Crystal, Space group, Theory, Remark, Result
P63/mmc MoS2(0001) on P63mc BeO(0001)A, -, r2SCAN+rVV10, -, work of separation 0.397 J/m^2; shortest film–substrate distance 3.03 Å; interface dipole barrier -0.0406 eV
Ag(111)/Pd4S(100), -, r2SCAN+rVV10, -, work of separation 2.90 J/m^2; shortest film–substrate distance 2.72 Å; work function of Ag minus that of Pd4S -0.300 eV
W(110) on baddeleyite-structured HfO2(−111), -, r2SCAN+rVV10, -, equilibrium interface separation d_eq 1.56 Å
BaMgF4(010)/Sr2Nb2O7(010), -, r2SCAN+rVV10 with HSE06 band edges, -, band offset VBM(BaMgF4) − VBM(Sr2Nb2O7) -2.76 eV; band offset CBM(BaMgF4) − CBM(Sr2Nb2O7) 2.65 eV
film of YRh2(100) on MgS(100), -, r2SCAN+rVV10 with HSE06 band edges, this method failed a lab check: a barrier's change between two metals on one substrate, electron barrier height 0.715 eV; hole barrier height 3.12 eV
"Fm-3m Al(111) on Fm-3m CaF2(111), fit 2", -, r2SCAN+rVV10, -, shortest film–substrate distance 1.93 Å; interface dipole barrier 1.26 eV
orthorhombic BiVO4(010)/trigonal SiO2(10-10), -, r2SCAN+rVV10 with HSE06 band edges, -, band offset VBM(BiVO4) − VBM(SiO2) 1.03 eV; band offset CBM(BiVO4) − CBM(SiO2) -3.28 eV
FeB-type PtY(102) surface, -, r2SCAN, -, work function Φ 3.28 eV
PdHf3O8 (palladium hafnium oxide), No. 3, PBEsol, -, formation energy per atom -2.70 eV/atom
YHSe, P63/mmc, r2SCAN, -, bulk elastic modulus 86 GPa
Hf3AlN(001)/AlN(10-10), -, r2SCAN+rVV10, this method failed a lab check: work of separation, work of separation 2.39 J/m^2
Ni-Cu-Al compound NiCuAl3, No. 10, r2SCAN, -, ρ_calc 4.83 g cm⁻³; formation energy ΔE_cp relative to the most competing phases 9 meV/atom; cohesion energy 4.31 eV/atom; total DOS at the Fermi energy 0.19 per eV per atom
Hf2V3Si (hafnium vanadium silicide), No. 194, PBEsol, -, ρ_calc 9.57 g cm⁻³; formation energy ΔE_cp relative to the most competing phases 68 meV/atom; total DOS at the Fermi energy 1.30 per eV per atom
CuPSZn2, No. 137, r2SCAN, -, formation energy per atom -0.36 eV/atom
NiBr2(0001)/GaSe(0001) [P63/mmc], -, r2SCAN+rVV10 with HSE06 band edges, -, band offset VBM(NiBr2) − VBM(GaSe) -1.83 eV; band offset CBM(NiBr2) − CBM(GaSe) -0.339 eV
Mg2NF(101)/hexagonal Si3N4(10-10), -, r2SCAN+rVV10 with HSE06 band edges, -, band offset VBM(Mg2NF) − VBM(Si3N4) 1.18 eV; band offset CBM(Mg2NF) − CBM(Si3N4) -0.936 eV
monolayer WS2/Al(100) interface, -, r2SCAN+rVV10 with HSE06 band edges, "this method failed a lab check: a barrier's change between two contacts, against spectra", electron barrier height 0.643 eV; hole barrier height 1.42 eV
AlSb(111)B/GeSb2Te4(0001), -, r2SCAN+rVV10 with HSE06 band edges, -, band offset VBM(AlSb) − VBM(GeSb2Te4) 0.376 eV; band offset CBM(AlSb) − CBM(GeSb2Te4) 1.70 eV
Hg0.6875Cd0.3125Te/Hg0.125Zn0.375Cd0.5Te on CdTe(001), -, HSE06+SOC, -, band offset CBM(Hg0.125Zn0.375Cd0.5Te) − CBM(Hg0.6875Cd0.3125Te) 0.786 eV; band offset VBM(Hg0.6875Cd0.3125Te) − VBM(Hg0.125Zn0.375Cd0.5Te) 0.189 eV; calculated band gap of Hg0.6875Cd0.3125Te 0.105 eV; calculated band gap of Hg0.125Zn0.375Cd0.5Te 1.08 eV
film of RuO2(101) on MgB9N(10-11), -, r2SCAN+rVV10 with HSE06 band edges, this method failed a lab check: a barrier's change between two metals on one substrate, electron barrier height 1.66 eV; hole barrier height 0.694 eV
cubic C(110)/Bi2O2Se(112), -, r2SCAN+rVV10, -, shortest film–substrate distance 2.01 Å
SrF2(110)/WSe2(0001), -, r2SCAN+rVV10 with HSE06 band edges, -, band offset VBM(SrF2) − VBM(WSe2) -3.44 eV; band offset CBM(SrF2) − CBM(WSe2) 4.22 eV
CaErIr2, P4/mmm, r2SCAN, -, atomic volume 19.3 Å³ per atom
InN3OSn2(12-32) surface, No. 166, r2SCAN, may be polar, surface energy per unit area 1.54 J/m^2